compound, symmetry, system, method, remark, result
TaNbSbO7F, Amm2, -, LDA, -, hole effective mass mh* harmonically averaged over directions 2.237 mₑ
ZnIn6SiN8, P-42m, "Sb substituting for Si, 1 in 4", PBEsol, doubtful, M_tot per cell 0.492 μB; highest spin moment of any atom 0.024 μB
Be2SiCN4, "I-4, no. 82", -, r²SCAN, -, me* 0.38 mₑ
GaAl5P5As, "P3m1, no. 156", "V_P[0] center (site 5 of 5), supercell of 48 atoms", HSE06, doubtful, calculated widest band gap in the vicinity of the Fermi level 0.520 eV; M_tot per cell 0.500 μB; highest spin moment of any atom 0.037 μB
Rb2CuF5, P4/mmm, "neutral Cu interstitial, 32-atom cell, from the pure elements", SevenNet-0+D3(BJ) (machine-learned potential), -, formation enthalpy -1.96 eV
GeI2, "R-3m, no. 166", "Te_I center (site 2 of 3), 16.7% Te-doped", rev-vdW-DF2, doubtful, M_tot per cell 0.264 μB; highest spin moment of any atom 0.058 μB
La4Si2Sb, "I-42d, no. 122", "Ge_Si center, on 1 of 8 sublattice sites", r²SCAN, -, electronic density of states near the Fermi level (within about 0.4 eV) 0.698 states/eV per atom
calcium scandium hafnium arsenide (Ca3Sc2HfAs6), "C2/m, no. 12", "(010) surface plane, 5.9 Å thick layer", MACE-MPA-0 (machine-learned potential), -, surface energy per unit area 0.89 J m⁻²
cesium rubidium lanthanum fluoride (CsRb2LaF6), "C2/m, no. 12", "(010) surface plane, 10.5 Å thick layer", PBEsol, -, calculated lowest direct bandgap 5.077 eV
calcium manganese germanide (CaMn4Ge6), "I-42m, no. 121", -, PBEsol, -, cell volume per atom 15.8 Å3/atom
Ti12C3ON2, Cmm2, -, r²SCAN, -, average bond length from O to its 6 closest atoms 2.095 Å
Pd4Cu5, I4/mmm, "(100) surface, 8.0 Å film", HSE06, doubtful: it includes the strain energy of another functional's geometry, surface energy per unit area 1.54 J m⁻²
intermetallic MoNi8 (100), "I4/mmm, no. 139", 3.7 Å thick layer, HSE06, -, calculated band-gap energy 0.00 eV
Ti3Al, I4/mmm, "Pb substituting for Al, 1 in 9", LDA, -, electronic density of states near the Fermi level (within about 0.4 eV) 1.129 states/eV per atom
Pt5NiCu6, Immm, "(001) surface, 5.7 Å film", PBEsol, -, magnetization M 0.09 μ_B/atom
alpha-CsReO4 (001), "I4_1/amd, no. 141", 11.0 Å thick layer, LDA, -, conduction band minimum below the vacuum level 3.51 eV